Calculated properties

r²SCAN+rVV10//rev-vdW-DF2 run on reaction 3/2 Ir(s) + O3(g) → 3/2 IrO2(s) (remark: not checked against measurements) finished: reaction energy (electronic) = -6.27 eV, free energy change of the reaction at 200 °C, 1 bar of each gas = -5.12 eV, free energy change of the reaction at 300 °C, 1 bar of each gas = -4.90 eV, free energy change of the reaction at 400 °C, 1 bar of each gas = -4.68 eV
HSE06 ΔSCF run on non-crystalline Al₂O₃ layer over a non-crystalline SiO₂ underlayer, O atom (bonded to 3 Al at 1.72 to 1.83 Å; 4.7 Å into the amorphous Al2O3 from the interface) in a stack (remark: atoms' shifts narrowly missed their lab check; one small model of the interface) finished: O 1s CLS vs. mean BE inside a-Al₂O₃ = -0.61 eV
optB88-vdW//r²SCAN+rVV10 run on O-terminated TiN(111) with 1 ML O on the sites of the next N layer and H on 1/3 of the O atoms, tricarbonyl(1,3-cyclohexadiene)ruthenium adsorbed, 0.93 nm² surface unit cell (remark: not checked against measurements) finished: ΔE_ads for the molecularly adsorbed state (negative = stable) = -0.96 eV
PBEsol on r²SCAN geometries run on extra Mg atom in ordinary-density amorphous SiO₂ built by bond switching, charge state +2, averaged over cells (remark: not checked against measurements; the glass is a bond-switching model) finished: migration energy barrier to a distance of 10 Å, referenced to the lowest site = 1.10 eV
vdW-DF2 run on (benzene)(1,3-cyclohexadiene)ruthenium adsorbed on bare Ru(0001), coverage 0.99 per nm², reacted: split into RuC12H13 (on Ru) and H (on Ru), 2 Ru-C and 1 C-H bonds opened (remark: the same calculation in r2SCAN+rVV10 missed its lab check; other products may be lower) finished: reactive chemisorption energy, gas-phase reference (negative = exothermic) = -0.73 eV
r²SCAN run on amorphous InGaZnO₄ generated with a cooling rate of 3 K/ps, O atom (bonded to 1 In and 2 Zn; 3.76 Å from the defect) at an O vacancy (charge +2; the missing O was bonded to 1 In, 1 Ga and 2 Zn; nearest metals Zn at 2.1 Å, Zn at 2.3 Å, In at 2.5 Å, Zn at 3.0 Å and Ga at 3.1 Å) (remark: not checked against measurements; a learned potential made the glass; includes a lasting rearrangement of the glass; without the cell's charged background, about 0.2 eV higher per unit of positive charge; with the core hole its sign may differ) finished: initial-state oxygen 1s core-electron binding energy minus its mean value in the film without defects = 0.14 eV, initial-state contribution to the O 1s binding energy shift, referenced to the same atom with no defect present = 0.40 eV
HSE06 run on polar orthorhombic (space group No. 29) Hf₀.₅Zr₀.₅O₂ co-substituted with Gd (3.12% of cation sites) and Ga (3.12% of cation sites) plus compensating O-site vacancies (1.56% of O sites), zero stress, single Hf₁₅Zr₁₅GdGaO₆₃ SQS, single domain, axis 1 ∥ long axis, axis 3 ∥ P (fluorite reference) (remark: not checked against measurements) finished: d33 piezoelectric coefficient = -1.2 pm/V, d31 piezoelectric coefficient = -3.8 pm/V, d32 piezoelectric coefficient = -1.8 pm/V, d15 piezoelectric coefficient = -3.1 pm/V, d24 piezoelectric coefficient = 8.2 pm/V, clamped-film piezoelectric coefficient d33,f along c = -2.72 pm/V
r²SCAN+rVV10 run on initially bare Al(111), after adsorbing 4.8 H per nm², 0.83 nm² cell (remark: a rebuilt layer, which a real surface needn't reach; from a provisional projection) finished: average ICOHP of the intact Al–Al back bonds before surface modification, for a lifted surface Al that binds 3 added H = -2.22 eV, average ICOHP of the intact back bonds to Al after modification, for a lifted surface Al atom bonded to 3 added H = -3.29 eV